Computed values

* ZnBeS$_2$ (Pmc2$_1$): PBEsol+U mean atomic volume 16.2 Å³ per atom
* MgZn3SeTe2S (Pm): TASK CBM effective mass 0.21 mₑ
* In3AlNAs3 (Pmm2), at 2 GPa: r2SCAN mean atomic volume 22.3 Å³ per atom
* ordered Rb$_{0.5}$Li$_{0.5}$Br (Immm), +0.75% uniaxial strain along [100]: HSE06 computed E$_g$ 5.41 eV
* Y$_3$LaSe$_6$ (Fdd2): HSE06 E$_{form}$ -2.17 eV atom⁻¹
* InRh$_2$Cd (Fm$\bar{3}$m): r2SCAN DOS within ~0.2 eV of E$_F$ 0.348 states/eV per atom, avg. Fermi velocity v$_F$ 6.335 10⁵ m/s
* AlAgPdPt (P4mm): LDA DOS within ~0.2 eV of E$_F$ 0.251 states/eV per atom, avg. Fermi velocity v$_F$ 9.901 10⁵ m/s
* CaMgPt2Al (I-4m2): PBEsol mean atomic volume 19.2 Å³ per atom
* χ-Co$_3$W, -3% biaxial strain in the (0001) plane: r2SCAN magnetization M 0.45 μ_B/atom
* ordered Mg$_{0.5}$Cd$_{0.5}$Se (P4/mmm): r2SCAN lowest ω$_{opt}$(Γ) (< 0 if imaginary) 57.93 cm-1
* Cd$_5$MgS$_2$Te$_4$ (P3m1): HSE06 computed lowest direct bandgap 1.073 eV
* ZnCu$_2$SiS$_2$Se$_2$ (Fmm2), -3% biaxial strain in the (001) plane, other dimensions held: PBEsol (remark: without LO-TO splitting) maximum zone-center phonon frequency (no LO-TO splitting) 491 cm-1
* CuAgGeS2Te (Cm): N12 E$_{form}$ -0.18 eV atom⁻¹
* MoTa$_3$Hf$_2$C$_6$ (P$\bar{3}$m1): r2SCAN mean atomic volume 11.4 Å³ per atom
* CdZnSe2 (P-4m2), +1% biaxial strain in the (001) plane: SevenNet-l3i5 (machine-learned potential) mean atomic volume 26.9 Å³ per atom
* HgBeZnTe3 (P3m1): r2SCAN hole effective mass (harmonic mean over directions) 0.229 mₑ